r2SCAN+rVV10 run on Ca4Ni in #166, Co_Ni center, 1 in every 7 substituted finished: electronic DOS in a window of about ±0.4 eV centered on the Fermi energy = 0.697 states/eV per atom
GGA-PBEsol run on HfZr2Ga2 in #127, Sn_Ga center, 1 in every 12 substituted finished: ΔE_sub = 0.07 eV
r²SCAN run on Sr4Hf3ZrO12 in #2, P_O center (site 6 of 6), 1 in every 24 substituted (remark: doubtful: two programs disagree under PBEsol) finished: ΔE_sub = 7.92 eV
r²SCAN run on SrGeV2O8 in P-3, neutral O vacancy (1-fold site), 36-atom cell (remark: doubtful) finished: maximum spin magnetic moment on a single atom = 1.066 μ_B
r²SCAN run on anti-ThCr2Si2-type La2BiO2, Cd_Bi center, 1 in every 5 substituted finished: ΔE_sub = 1.20 eV
r²SCAN run on InRhF6 in R-3, Co substituting for Rh, 1 in 4 finished: ΔE_sub = -1.26 eV
r2SCAN+SOC run on La3RhIn3Si2 in #157, Sn_In center, 1 in every 9 substituted (remark: doubtful: it includes the strain energy of another functional's geometry) finished: ΔE_sub = 0.18 eV
r²SCAN run on Mg2STe(110) in #122, slab thickness = 10.7 Å finished: calculated Eg (direct) = 3.135 eV
GGA-PBEsol run on HfZrTa4Mo2C6 in Pm finished: ΔEf = -0.54 eV per atom
r²SCAN run on Fe12B5Si in #71 (remark: doubtful: the cell's symmetry or starting geometry may have kept it from a lower structure) finished: electronic DOS in a window of about ±0.4 eV centered on the Fermi energy = 0.577 states/eV per atom, near-EF spin polarization = -38.36 %, maximum spin magnetic moment on a single atom = 2.687 μ_B
r²SCAN run on Zr5ScFe4Cu2 in #139 finished: energy relative to the composition-weighted average of Sc3Fe2Cu and Zr3Fe2Cu in their P4/mmm forms = -7.966 meV atom⁻¹
HSE06 run on β-plumbous oxide finished: calculated largest gap near EF = 2.954 eV, calculated HOMO-LUMO gap = 2.954 eV [measured: band gap 2.8 eV (massicot (β), approximate value)]
HSE06 run on Zr6N2O(001) in #58, slab thickness = 14.6 Å finished: electronic DOS in a window of about ±0.2 eV centered on the Fermi energy = 0.430 states/eV per atom
r²SCAN run on Mg2CuGa8 in #65 finished: electronic DOS in a window of about ±0.4 eV centered on the Fermi energy = 0.342 states/eV per atom
r²SCAN run on Ta2Nb3Pt in Cmmm (remark: doubtful: the cell and its end members may not have kept one structure) finished: energy relative to the composition-weighted average of Nb5Pt and Ta5Pt in their Cmmm forms = 18.27 meV atom⁻¹
GGA-PBEsol run on Y6ZnSe5 in C2/m, neutral Se vacancy (site 2 of 3), 36-atom cell, from the pure elements finished: energy of formation = 4.16 eV
HSE06 run on Sc4Ge2O(100) in #139, slab thickness = 10.3 Å finished: E_vac − EF = 3.28 eV
MACE-MPA-0 (machine-learned potential) run on Nb5Fe in #65 (remark: without LO-TO splitting) finished: top zone-centre optical mode = 235 cm-1
r²SCAN run on ZrCoSi2 in #71 finished: unit-cell edge length a = 3.859 Å, length of lattice vector b = 8.101 Å, c = 14.89 Å
GGA-PBEsol run on CaRhN in #131, neutral V_Rh center, vs. pure elements, 24 atoms/cell finished: energy of formation = 2.12 eV
TASK run on DyVO4 in I41/amd finished: magnetization M = 0.83 μB/atom
SevenNet-0 (machine-learned potential) run on Ba3SrMg2Si4O14 in Cm finished: energy relative to the composition-weighted average of Ba2MgSi2O7 and Sr2MgSi2O7 in their P-421m forms = 1.441 meV atom⁻¹
HSE06 run on ScAg8Zn2(110) in #12, slab thickness = 4.0 Å (remark: doubtful: it includes the strain energy of another functional's geometry) finished: surface energy γ = 1.06 J m-2
HISS run on ZrSbSe in #12 finished: electronic DOS in a window of about ±0.4 eV centered on the Fermi energy = 0.159 states/eV per atom